compound & case & theory & remark & lower limit of log_10[R$_{uptake}$(Mo(110))/R$_{uptake}$(Si$_{3}$N$_{4}$)] at 250 °C & lower limit of log_10[R$_{uptake}$(Mo(110))/R$_{uptake}$(Si$_{3}$N$_{4}$)] at 400 °C & lower limit of log_10[R$_{uptake}$(Mo(110))/R$_{uptake}$(Si$_{3}$N$_{4}$)] at 550 °C & upper limit of the common logarithm of the uptake rate on Mo(110) divided by that on Si$_{3}$N$_{4}$, 250 °C & upper limit of the common logarithm of the uptake rate on Mo(110) divided by that on Si$_{3}$N$_{4}$, 400 °C & upper limit of the common logarithm of the uptake rate on Mo(110) divided by that on Si$_{3}$N$_{4}$, 550 °C \\
\hline
bare Mo(110) versus amorphous Si$_{3}$N$_{4}$ with 4.3 NH$_{2}$ and 4.3 NH per nm² & initial uptake of MoOF4 after the inhibitor aniline (100 Pa; a full layer wherever it stays), precursor at 10 Pa & transition-state theory on rev-vdW-DF2//r²SCAN+rVV10 (no better than guessing on published processes) & this method missed its lab check on sticking probabilities; first steps on ideal surfaces, not a film's selectivity; one patch of a glass that a learned potential made; the limits are for a further step that takes 1 s or no time; the slab has a lower form; this approach missed its lab check on selectivity & -7.9 & -8.2 & -7.2 & 0.0 & -3.5 & -3.4 \\